Simulation summary

[HSE06] an O vacancy in amorphous In-Zn oxide (In:Zn = 1:3), 153-atom sample no. 2 (remark: a learned potential made the glass; not checked against measurements): migration energy for long-range transport measured from the global-minimum site, charge state +2 = 1.54 eV
[r²SCAN-D4/SMD//B3LYP-D4] SiON wet-etch step in which H3PO4 cleaves the Si-O bond of the model cluster Si(OSiH3)2(NH2)-OSiH3 in water, 1 M etchant, 3 more waters treated explicitly, associative channel (remark: this method missed its lab check; probably overstates the barrier, as another protonated group would leave first): activation free energy at 25 °C (largest rise from the reactants or any earlier minimum) = 52.1 kJ mol⁻¹, log10 of the Eyring rate constant per bond (s⁻¹) at 25 °C and 1 M etchant = 3.7
[RPBE on r²SCAN geometries] additional aluminum atom in the amorphous Ti35Al15N50 matrix, largest interstitial voids as initial sites, relaxed, arithmetic mean over sites (remark: not checked against measurements; a learned potential made the glass): E_sol vs. bulk Al = 0.63 eV
[scalar-relativistic CCSD(T)] an isolated pair of neutral Cr and As atoms, lowest electronic state found, classical scattering by the repulsive part of the potential, by centre-of-mass energy (remark: not checked against measurements; less sure, as one determinant describes the pair poorly): elastic momentum-transfer cross section Q_m at 100 eV = 3.76 Å², elastic momentum-transfer cross section Q_m at 300 eV = 2.30 Å², elastic momentum-transfer cross section Q_m at 1000 eV = 1.17 Å²
[r2SCAN] InGaZnO4 (amorphous, low density, 5.24 g/cm³), Ga atom (bonded to 5 O; 3.96 Å from the defect) at an O vacancy (charge 0; the missing O was bonded to 1 In, 1 Ga and 1 Zn; nearest metals Ga at 1.5 Å, In at 1.9 Å, Zn at 3.0 Å, Zn at 3.4 Å and Zn at 3.7 Å) (remark: such values missed their lab check; a learned potential made the glass): NQCC C_Q for Ga-71 = -20.9 MHz, asymmetry parameter η of the electric field gradient tensor = 0.62
[RPBE] Ni3Si in Pm-3m, Si–vacancy pair on the Ni sublattice (remark: the same calculation in r2SCAN missed its lab check on diffusion in compounds; uses lower magnetic states in which it wasn't relaxed): diffusion barrier = 0.95 eV, Q (formation plus migration), stoichiometric crystal at 300 °C = 3.19 eV
[a mean-field microkinetic model on r²SCAN+rVV10//rev-vdW-DF2 (worse than guessing on published processes)] Ru growth on Ru(0001) by thermal ALD with alternating pulses of Ru(DMPD)2 and N2O, doses: 10 Pa for 2 s then 100 Pa for 10 s, with 5 s purges, dmpd: 2,4-dimethylpentadienyl (remark: this model missed its lab check; the model has no sink for the precursor's carbon, so any that stays limits growth): T_low of the atomic layer deposition window, scanned from 50 to 400 °C = 350 °C
[HSE06] beta-Si3N4 in P63/m, Sn on Si's site, net spin 0 μB at charge 0 and 1 μB at charge -1 (remark: one charge is never the lowest (negative U)): ΔQ in the one-dimensional configuration coordinate diagram (0/-1) = 4.71 amu^½ Å, peak atomic displacement for the 0/-1 charge-state pair = 0.36 angstrom
[r²SCAN+rVV10//rev-vdW-DF2] reaction N(CH3)2* + N2H4* → HN(CH3)2* + NH2NH* on N-terminated ε-TaN(10-11) (remark: not checked against measurements): reaction energy E_rxn, non-interacting separate adsorbates = -0.60 eV
[r²SCAN-D4//ωB97X-D3(BJ)] fragmentation of a free P(SiH3) molecule into SiH3⁺ + P⁻ by inelastic electron scattering (remark: not checked against measurements): thermochemical threshold E_th(0 K) = 10.19 eV
[RPBE//rev-vdW-DF2] Hf(NH)I2 adsorbed on Hf/N-terminated HfN(100) (remark: the same calculation in rev-vdW-DF2 missed its lab check; the program warned about an electronic state): formation energy relative to Hf(s), HI(g), NH3(g) and H2(g) = -4.57 eV
[r²SCAN+rVV10] Pca2₁ ZrO2 with 6.25% Ti on the cation sites, (001) film with ε_xx = ε_yy = -2% in the film plane, one Zr30Ti2O64 SQS supercell, homogeneous reversal via space group Pbcm, O atoms traversing the cation planes: volume per cation at the transition state = 32.39 Å^3, calculated bandgap energy (at the transition state) = 3.5 eV
[scalar-relativistic MP2] Cl + Y system (two neutral atoms in free space), lowest state found, E(AB) − E(A) − E(B) (remark: not checked against measurements): interaction energy at a separation of 0.2 Å = 11992.2 eV, interaction energy at a separation of 0.35 Å = 3332.1 eV, interaction energy at a separation of 0.4 Å = 2406.3 eV, interaction energy at a separation of 0.45 Å = 1721.4 eV, interaction energy at a separation of 0.5 Å = 1251.5 eV, interaction energy at a separation of 0.6 Å = 717.2 eV
[PBEsol] Co in P63/mmc, cleavage through a sheet of As on Co sites in the (0001) plane, 4.78 As per nm² or 1 per 4 primitive cells of the plane, neutral cell, cut between atomic planes 1.98 Å apart, with As on the relaxed surface after cleaving: E_vac − E_F (of the face with As) = 4.7 eV
[r²SCAN+rVV10] otherwise H-covered Si0.25Ge0.75(001)-2×1, band of the Si-Si stretch of SiH3 bonded to Si (mixed with the motion of the slab's own bonds; 2 modes per cell) at the reacting site after the step Si2H6(g) → SiH3* + SiH3* (at the two atoms of one dimer (bare Si and bare Si)), 2.5 nm² cell (remark: the product may have lower forms): intensity-weighted average harmonic wavenumber = 465 cm^-1, harmonic freq. (deuterated, H → D) = 462 cm^-1
[r²SCAN+rVV10//rev-vdW-DF2] the reaction (CH3)2NNH2* → N(CH3)2* + NH2* on Ir(111) precovered with 9.7 F per nm², 1.03 nm² cell (remark: the same calculation in rev-vdW-DF2 missed its lab check on clean surfaces' barriers; the barrier may be too low, as DFT didn't follow the whole path): activation barrier relative to the adsorbed reactant = 0.91 eV, reverse E_a relative to isolated adsorbed products = 1.44 eV, TS energy shift, covered minus clean surface, gas-referenced = -1.44 eV